Simulation summary

| Crystal | Space group | System | Method | Remark | Result | measured |
|---|---|---|---|---|---|---|
| TiTa4NbC6 | P3m1 | - | HSE12s | - | mean density of states in a window of roughly ±0.4 eV centred on EF 0.261 states/eV per atom | - |
| Ca6Se3O2 | C2/m | -1% biaxial strain in the (001) plane | PET-MAD-S 1.6 (machine-learned potential) | - | atomic volume 22.3 Å³/atom | - |
| Sc4CaSrO8 | F-43m | - | BLYP | - | average ε∞ 4.041; direction-averaged n(0) 2.010; optical birefringence (extraordinary minus ordinary) 0.000 | - |
| CuYOS | R-3m | - | PBEsol | - | lowest optical phonon frequency at Γ (imaginary shown as negative) 84.06 cm⁻¹ | - |
| AlCuAg2 | P4mm | - | PBEsol | without LO-TO splitting | ω_max(Γ) 266 cm⁻¹ | - |
| CdPbAgNaCl6 | R3 | - | PBEsol | - | average ε∞ 3.944; direction-averaged n(0) 1.986; optical birefringence (extraordinary minus ordinary) -0.006 | - |
| GaSnAgF6 | P3 | +3% biaxial strain in the (0001) plane | r²SCAN | - | computed smallest valence-to-conduction band gap at the same k-point 4.229 eV | - |
| A-lanthanum(III) oxide | - | +2.4% shear strain between [0001] and [11-20] | PBEsol | - | E_strain 1.857 meV atom⁻¹; τ 1.558 GPa | - |
| Al4PAsSb2 | Amm2 | - | PBEsol | doubtful | static relative permittivity 12.6 | - |
| CuLiTe | F-43m | - | HSE06 | - | atomic volume 20.4 Å³/atom | - |
| Na3BrF2 | P-3m1 | - | RPA@r2SCAN | - | ΔEf -2.53 eV/atom | - |
| orthorhombic zinc germanium dinitride | - | +2% uniaxial strain along [100] | PBEsol | - | lowest optical phonon frequency at Γ (imaginary shown as negative) 125.5 cm⁻¹; average ε∞ 6.125; direction-averaged n(0) 2.475 | ZnGeN2 (Pna21): refractive index = 2.46 (film, at 632.8 nm, along c, ellipsometry) |
| β-bismuth trioxide | - | - | mTASK | - | computed bandgap 2.95 eV | band gap = 2.58 eV (β, tetragonal) |
| Zr4S2Se5Te | P3m1 | - | PET-OMAD-S (machine-learned potential) | doubtful: it includes the strain energy of another functional's geometry | ΔEf -1.34 eV/atom | - |
| Hg3Mg3Se5Te | P3m1 | - | PBEsol | without LO-TO splitting | ω_max(Γ) 294 cm⁻¹ | - |
| AuSn2 | C2/c | - | PBEsol | - | resistivity ρ at 300 K 14.5 μΩ cm | AuSn2 (Pbca): resistivity = 33.3 μΩ cm (298 K) |
| caesium tribromide | R-3m | - | HISS | - | atomic volume 38.5 Å³/atom | - |
| φ-AgIn2 | I4/mcm | -4.5% biaxial strain in the (110) plane | TM | doubtful | E_strain 23.68 meV atom⁻¹ | - |
| Ti2SiGeO8 | I-4m2 | - | HSE06 | - | lowest optical phonon frequency at Γ (imaginary shown as negative) 114.8 cm⁻¹ | - |
| Ru3Pt2Ni | P4/mmm | +1.5% biaxial strain in the (100) plane, other dimensions held | SCAN | - | computed bandgap 0.00 eV | - |
| Sr2Li2SSeF2 | P4mm | - | AM05 | - | conduction-band effective mass 0.51 m_0 | - |
| NbZrBa2O6 | Fm-3m | at 6 GPa | HSEsol | - | mean density of states in a window of roughly ±0.2 eV centred on EF 0.182 states/eV per atom | - |
| AgPdSrBa | Amm2 | +1% biaxial strain in the (001) plane | r2SCAN+SOC | - | mean density of states in a window of roughly ±0.2 eV centred on EF 0.503 states/eV per atom; Fermi velocity averaged over the Fermi surface 4.986 10⁵ m/s; E_strain 0.963 meV atom⁻¹; avg. in-plane stress (+ = tension) 0.495 GPa | - |
| ScHOSe | P21/m | - | PBEsol | - | conduction-band effective mass 1.16 m_0 | - |
| Zr3ZnN | Pmmm | - | r²SCAN | - | computed bandgap 0.00 eV | - |
| PbBaTe2 | R3m | - | PBEsol | - | lowest optical phonon frequency at Γ (imaginary shown as negative) 49.61 cm⁻¹ | - |
| lutetium(III) sulfide | P21/m | - | HSE06 | - | max. Γ phonon freq. (computed cell) 327.1 cm⁻¹ | - |
| Mo3V | Fm-3m | - | LAK | - | ΔEf -0.09 eV/atom | - |
| ZnCd4SeTe4 | I-4m2 | -0.75% biaxial strain in the (001) plane | HSE06 | - | lowest optical phonon frequency at Γ (imaginary shown as negative) 31.23 cm⁻¹ | - |
| Al6AgIrTi | P4mm | - | HSE06 | doubtful: it includes the strain energy of another functional's geometry | ΔEf -0.23 eV/atom | - |
| RbK2NaBr4 | P2/m | +1.5% biaxial strain in the (001) plane | optPBE-vdW | - | atomic volume 36.2 Å³/atom | - |
| AuIn2ScO6 | P-1 | - | r2SCAN+D3(BJ) | - | average ε∞ 5.363; direction-averaged n(0) 2.316 | - |